First-principles data

| crystal | symmetry | case | theory | result | experiment |
|---|---|---|---|---|---|
| ScMg3B8 | P6/mmm | - | r2SCAN | density ρ 2.92 g/cm^3; ΔE vs. competing phases 7 meV/atom; energy of cohesion 5.25 eV atom⁻¹; N(E_F) 0.19 per eV per atom | - |
| GdBiFe2O6 | Pmc21 | - | r2SCAN | density ρ 8.13 g/cm^3; ΔE vs. competing phases 20 meV/atom; energy of cohesion 5.37 eV atom⁻¹ | - |
| tetragonal Mo5Si3 | I4/mcm | - | PBEsol | density ρ 8.24 g/cm^3; ΔE vs. competing phases 144 meV/atom; N(E_F) 0.84 per eV per atom | density = 8.19 g/cm³ (W5Si3 type) |
| Ti16O31 | Amm2 | - | r2SCAN+U | density ρ 4.13 g/cm^3; ΔE vs. competing phases 47 meV/atom | - |
| Bi3SbS6 | Pc | - | r2SCAN+rVV10 | density ρ 5.83 g/cm^3; energy of cohesion 3.22 eV atom⁻¹ | - |
| DyTaN2Se | P3m1 | - | r2SCAN | density ρ 9.59 g/cm^3; ΔE vs. competing phases 132 meV/atom | - |
| LaRu3C | Pm-3m | - | r2SCAN+rVV10 | density ρ 10.20 g/cm^3; ΔE vs. competing phases 137 meV/atom; energy of cohesion 6.45 eV atom⁻¹; N(E_F) 0.47 per eV per atom | - |
| AlVS4 | I222 | - | r2SCAN+rVV10 | density ρ 2.34 g/cm^3; ΔE vs. competing phases 171 meV/atom; energy of cohesion 4.39 eV atom⁻¹ | - |
| Ta5As4Se | P-6m2 | - | r2SCAN | density ρ 12.25 g/cm^3; ΔE vs. competing phases 62 meV/atom; energy of cohesion 5.98 eV atom⁻¹; N(E_F) 0.30 per eV per atom | - |
| BaNi3P7 | R3m | NSP calculation | r2SCAN | density ρ 4.21 g/cm^3; energy of cohesion 3.92 eV atom⁻¹; N(E_F) 0.425 per eV per atom | - |
| RbNbO3 | Cm | - | r2SCAN | density ρ 5.46 g/cm^3; energy of cohesion 5.84 eV atom⁻¹ | - |
| Rb2Na2Se | R-3m | - | r2SCAN | density ρ 1.99 g/cm^3; ΔE vs. competing phases 133 meV/atom; energy of cohesion 1.88 eV atom⁻¹; N(E_F) 0.38 per eV per atom | - |
| Ba2Fe4OS5 | Pmc21 | - | r2SCAN | density ρ 4.36 g/cm^3; energy of cohesion 4.69 eV atom⁻¹ | - |
| HfSe4 | P21/m | - | rev-vdW-DF2 | density ρ 6.40 g/cm^3; ΔE vs. competing phases 28 meV/atom | - |
| TlNbS3 | Pnma | - | r2SCAN+rVV10 | density ρ 5.71 g/cm^3; ΔE vs. competing phases 1 meV/atom; energy of cohesion 4.59 eV atom⁻¹ | - |
| LiTi5N6 | C2/m | - | PBEsol | density ρ 5.02 g/cm^3; ΔE vs. competing phases -21 meV/atom; N(E_F) 0.31 per eV per atom | - |